Computed values

With PBEsol, we obtain for hexagonal NiLaSb(11-20) surface (P63/mmc) (6.5 Å film) a valence band maximum below the vacuum level of 3.69 eV.
With PBEsol, we obtain for monoclinic InAgBaP2(1 0 0) surface (C2/m) (12.9 Å film) a valence band maximum below the vacuum level of 3.61 eV.
With r2SCAN, we obtain for monoclinic CdLiRbS2(0 1 0) surface (C2/m) (8.4 Å film) a valence band maximum below the vacuum level of 4.75 eV.
With HSE06, we obtain for tetragonal NiCs2Cl5(1 0 0) surface (I4mm) (10.8 Å film) a valence band maximum below the vacuum level of 7.40 eV.
Calculations on a two-dimensional structure of β-arsenic(III) telluride (R-3m) (1 layer) with MVS yield a valence band maximum below the vacuum level of 4.99 eV.
Calculations on a two-dimensional structure of AlCoCl6 with r2SCAN yield a valence band maximum below the vacuum level of 7.54 eV.
Calculations on the (11-20) surface of CdAl4Sb4S (R3m) (8.7 Å film) with r2SCAN yield a valence band maximum below the vacuum level of 5.28 eV.
With r²SCAN+rVV10+SOC, we obtain for monoclinic ordered Sc0.75Ga0.25N(0 1 0) surface (C2/m) (6.2 Å film) a valence band maximum below the vacuum level of 4.08 eV.
With r²SCAN+D3(BJ), we obtain for a two-dimensional structure of orthorhombic BSe (boron monoselenide) (Fmm2) (1 layer) a valence band maximum below the vacuum level of 5.85 eV.
Calculations on monoclinic AuScBaSe3(0 1 0) surface (P21/m) (10.2 Å film) with PBEsol yield a valence band maximum below the vacuum level of 4.91 eV.
Calculations on a two-dimensional structure of monoclinic Pt3SeS5 (Cm) (2 layers) with LDA (remark: doubtful) yield a valence band maximum below the vacuum level of 5.61 eV.
Calculations on orthorhombic gadolinium nickelate(1 0 0) surface (5.5 Å film) with r2SCAN yield a valence band maximum below the vacuum level of 5.92 eV.
With PBEsol, we obtain for the (0001) face of rhombohedral Sn2Se3 (tin sesquiselenide) (R-3c) (6.5 Å film) a valence band maximum below the vacuum level of 5.01 eV.
With r²SCAN+rVV10, we obtain for a two-dimensional structure of rhombohedral SnInTe (R-3m) (2 layers) a valence band maximum below the vacuum level of 4.91 eV.
Calculations on orthorhombic SnMnCs2Te4(0 0 1) surface (Fddd) (6.3 Å film) with PBEsol yield a valence band maximum below the vacuum level of 4.10 eV.
With vdW-DF-cx, we obtain for a two-dimensional structure of monoclinic HfSSe (C2/m) (1 layer) a valence band maximum below the vacuum level of 5.89 eV.
Calculations on the (0 0 1) face of monoclinic ZnWO4 (zinc tungstate) (P21/c) (5.1 Å film) with r²SCAN+rVV10 yield a valence band maximum below the vacuum level of 7.52 eV.
Calculations on the (11-20) surface of Cd2Zn3S2Se3 (R3m) (4.0 Å film) with HISS yield a valence band maximum below the vacuum level of 6.84 eV.
With HSE06, we obtain for cubic K2RbP(1 1 0) surface (Fm-3m) (8.4 Å film) a valence band maximum below the vacuum level of 2.72 eV.
With r²SCAN+D3(BJ), we obtain for a sheet of YFBr2 (Immm) (2 layers) a valence band maximum below the vacuum level of 7.79 eV.
Calculations on monoclinic NiScLaS3(0 1 0) surface (P21/m) (9.3 Å film) with HSE06 yield a valence band maximum below the vacuum level of 4.38 eV.
Calculations on monoclinic ordered CdS0.75Te0.25(0 1 0) surface (Cm) (8.5 Å film) with HSE06 yield a valence band maximum below the vacuum level of 6.35 eV.
Calculations on a two-dimensional structure of Sc2S3 (scandium sesquisulfide) with HSEsol yield a valence band maximum below the vacuum level of 7.77 eV.
Calculations on the (1 0 0) face of orthorhombic ZnSe (zinc(II) selenide) (Pmmn) (6.0 Å film) with HSE06 yield a valence band maximum below the vacuum level of 6.49 eV. In experiments on ZnSe (F-43m), the ionisation energy is 6.7 eV (approximate).